Computed values

Q: What does HSE06 give for Mn$_{6}$Fe$_{3}$Co$_{2}$Ni (Cm, no. 8)?
A: The density of states N(E) averaged over approximately E$_{F}$ ± 0.4 eV is 0.812 states/eV per atom.

Task: estimate the r2SCAN result for CaLa$_{2}$Ag$_{6}$ (P6/mmm, no. 191).
Answer: density of states N(E) averaged over approximately E$_{F}$ ± 0.4 eV 0.649 states/eV per atom

Q: What does HISS give for VZnPt$_{7}$ (Imm2, no. 44)?
A: The density of states N(E) averaged over approximately E$_{F}$ ± 0.4 eV is 0.463 states/eV per atom and the mixing enthalpy with respect to I4/mmm VZn$_{8}$ and I4/mmm VPt$_{8}$ is -159.2 meV/atom.

Task: estimate the r2SCAN result for YScCSe (P$\bar{3}$m1, no. 164).
Answer: density of states N(E) averaged over approximately E$_{F}$ ± 0.4 eV 0.059 states/eV per atom

Task: estimate the r2SCAN result for an Ag-for-Ru substitution (Ag$_{Ru}$) in Mg$_{2}$RuGa (P6$_{3}$/mmc, no. 194) (1 in 8).
Answer: density of states N(E) averaged over approximately E$_{F}$ ± 0.4 eV 0.522 states/eV per atom

Q: What does HSE06 give for neutral antisite Hf on the Pt sublattice (Hf$_{Pt}$) in HfPtPd$_{2}$ (P4/mmm, no. 123) (32-atom cell) (remark: doubtful: the average over energy may be far from the value at the Fermi level itself, and can even change the other way)?
A: The density of states N(E) averaged over approximately E$_{F}$ ± 0.4 eV is 0.254 states/eV per atom.

Q: What does GAM give for a neutral vacant Ga site (Va$_{Ga}$) (4-fold site) in Ca$_{2}$Pd$_{4}$Ga$_{3}$Sn (P$\bar{4}$m2, no. 115) (30-atom cell)?
A: The density of states N(E) averaged over approximately E$_{F}$ ± 0.4 eV is 0.500 states/eV per atom.

Task: estimate the HSE06 result for Co substituting for Si in β-ZrSi (Cmcm) (1 in 12).
Answer: density of states N(E) averaged over approximately E$_{F}$ ± 0.4 eV 0.352 states/eV per atom

Task: estimate the HSE12s result for neutral antisite Au on the Pd sublattice (Au$_{Pd}$) in ZrRhPdAu (Pmmm, no. 47) (32-atom cell) (remark: doubtful: the average over energy may be far from the value at the Fermi level itself, and can even change the other way).
Answer: density of states N(E) averaged over approximately E$_{F}$ ± 0.4 eV 0.426 states/eV per atom

Task: estimate the HSE06 result for a Si-for-Sb substitution (Si$_{Sb}$) (next to 4 Sb and 6 Zr) in Zr$_{3}$Sb$_{4}$ (I4/mmm, no. 139) (25% Si).
Answer: density of states N(E) averaged over approximately E$_{F}$ ± 0.4 eV 0.404 states/eV per atom

Task: estimate the OFR2 result for Hf4Nb2C3N3 (P2/m).
Answer: density of states N(E) averaged over approximately E$_{F}$ ± 0.4 eV 0.280 states/eV per atom

Task: estimate the r2SCAN+rVV10+SOC result for an As-for-N substitution (As$_{N}$) (next to 6 Ta) in Ta$_{2}$MoN$_{3}$ (P$\bar{6}$m2, no. 187) (1 in 12).
Answer: density of states N(E) averaged over approximately E$_{F}$ ± 0.4 eV 0.318 states/eV per atom

Task: estimate the vdW-DF-C09 result for a Pb-for-In substitution (Pb$_{In}$) in InAu$_{2}$Bi (Pmmn, no. 59) (1 in 8).
Answer: density of states N(E) averaged over approximately E$_{F}$ ± 0.4 eV 0.389 states/eV per atom

Task: estimate the GAM result for neutral antisite Nb on the Ta sublattice (Nb$_{Ta}$) in Ta$_{2}$Nb$_{3}$C$_{4}$ (C2/m, no. 12) (27-atom cell).
Answer: density of states N(E) averaged over approximately E$_{F}$ ± 0.4 eV 0.335 states/eV per atom

Task: estimate the mBEEF result for a W-for-Al substitution (W$_{Al}$) in CsCl-type iron monoaluminide (1 in 16) (remark: doubtful: the cells may be in different spin or electronic states, so their differences needn't come from the stated change).
Answer: density of states N(E) averaged over approximately E$_{F}$ ± 0.4 eV 0.551 states/eV per atom, spin polarization near E$_{F}$ -61.65 %, net magnetic moment of the simulation cell (spin only) 9.735 μ_B and maximum local spin moment 1.397 μ_B

Task: estimate the r2SCAN+SOC result for Na substituting for Li in LiWF6 (Fm-3m) (1 in 4) (remark: doubtful: the average over energy may be far from the value at the Fermi level itself, and can even change the other way).
Answer: density of states N(E) averaged over approximately E$_{F}$ ± 0.4 eV 0.723 states/eV per atom

Q: What does LDA give for InAlBSb$_{3}$ (Imm2, no. 44)?
A: The density of states N(E) averaged over approximately E$_{F}$ ± 0.4 eV is 0.093 states/eV per atom.

Task: estimate the r2SCAN+SOC result for a neutral V vacancy in VPdS2 (P-6m2) (36-atom cell).
Answer: density of states N(E) averaged over approximately E$_{F}$ ± 0.4 eV 0.537 states/eV per atom

Task: estimate the PBEsol result for a neutral Ge vacancy in Mn4GaGe3 (R3) (32-atom cell).
Answer: density of states N(E) averaged over approximately E$_{F}$ ± 0.4 eV 0.819 states/eV per atom, spin polarization near E$_{F}$ -2.26 %, net magnetic moment of the simulation cell (spin only) 27.93 μ_B and maximum local spin moment 2.376 μ_B

Q: What does optPBE-vdW give for Au$_{5}$Cu$_{4}$Al (P4/mmm, no. 123)?
A: The density of states N(E) averaged over approximately E$_{F}$ ± 0.4 eV is 0.286 states/eV per atom.

Task: estimate the vdW-DF-cx result for Ge substituting for Sb (5-fold site) in Ca2Rh4InSb3 (C222) (1 in 9).
Answer: density of states N(E) averaged over approximately E$_{F}$ ± 0.4 eV 0.583 states/eV per atom

Q: What does PBEsol give for an As-for-Ge substitution (As$_{Ge}$) (site 2 of 3) in Ca$_{2}$ZrPt$_{3}$Ge$_{4}$ (P$\bar{4}$m2, no. 115) (12.5% As)?
A: The density of states N(E) averaged over approximately E$_{F}$ ± 0.4 eV is 0.436 states/eV per atom.

Task: estimate the r2SCAN result for a neutral Ru-on-La antisite in LaYRu2Zn (Imm2) (30-atom cell).
Answer: density of states N(E) averaged over approximately E$_{F}$ ± 0.4 eV 0.702 states/eV per atom

Q: What does HISS give for an Ag-for-Cu substitution (Ag$_{Cu}$) in IrCuIn$_{4}$ (Fmmm, no. 69) (1 in 4)?
A: The density of states N(E) averaged over approximately E$_{F}$ ± 0.4 eV is 0.395 states/eV per atom.